Formula & Symmetry & Case & Method & Maximum distance from S to its first-shell neighbors [Å] & Mean transverse normal strain [%] \\
\hline
Sb$_{2}$SSeI$_{2}$ & P2$_{1}$/m & -0.8% [001] uniaxial strain & PBE+D3(BJ) & 2.686 & 0.204 \\